HSE06 with independent particles, at long wavelengths gives CuLiO2 [C2/m] (wavelength: 589) a long-wave refractive index by independent particles on HSE06's bands of 2.33 and a long-wave birefringence by independent particles on HSE06's bands of 1.002.

HSE06 with independent particles, at long wavelengths predicts that Tl2SrTe2 [R-3m] (wavelength: 589) has a long-wave refractive index by independent particles on HSE06's bands of 2.90 and a long-wave birefringence by independent particles on HSE06's bands of 0.073.

HSE06 with independent particles, at long wavelengths predicts that O7S2Ti3Y2 [Cmc2_1] (wavelength: 500) has a long-wave refractive index by independent particles on HSE06's bands of 2.23 and a long-wave birefringence by independent particles on HSE06's bands of 0.074.

HSE06 with independent particles, at long wavelengths predicts that corundum-type Mg4Ta2O9 [P-3c1] (wavelength: 653) has a long-wave refractive index by independent particles on HSE06's bands of 1.87 and a long-wave birefringence by independent particles on HSE06's bands of 0.051.